Computed values

Q: What does r²SCAN+rVV10 give for a reconstructed α-cristobalite SiO₂(101) with NH₂, after adsorbing 1.2 HCl per nm² (in-plane supercell area: 1.63 nm2) (remark: from a provisional projection; the surface is metastable, as it has a lower form)?
A: The mean H-N ICOHP (added H bonded to 1 N) is -8.33 eV and the mean H-N bond order ICOBI (added H bonded to 1 N) is 0.76.